Calculated properties

AlYS3 [P6_3/mmc, no. 194]; a learned potential, on a structure that the potential relaxed and DFT didn't; volume by a learned potential, on a structure that it relaxed and DFT didn't: 18.42 Å³ per atom; formation energy by a learned potential, on a structure that it relaxed and DFT didn't: -1.392 eV per atom; energy above rivals by a learned potential, on a structure that it relaxed and DFT didn't: 500 meV per atom
ZrSb [P63/mmc]; r2SCAN meta-GGA; volume: 25.6 Å³/atom
Hf2SiAsTe2 [P-4m2, no. 115]; phonons alone in r2SCAN, at 300 K; mean free path of electrons at 300 K: 16.1 nm
SnCaLi2S4 [I-42m, no. 121]; r2SCAN meta-GGA; density: 2.90 g/cm³; cohesive energy: 3.90 eV/atom